Computed values

Task: estimate the GGA-PBEsol result for a neutral S interstitial in Sc2ZrS3 in P63/mmc (36-atom cell).
Answer: density of states within about 0.4 eV of the Fermi level 0.485 states/eV per atom